Simulation summary

L10 PdZn | r2SCAN | energy below which phonons contribute half of the electrical resistivity at 77 K 12 meV
CaIrO3-type NaCoF₃ | r²SCAN+U | specific isochoric heat capacity cv at T = 298 K 0.786 kJ/(kg K)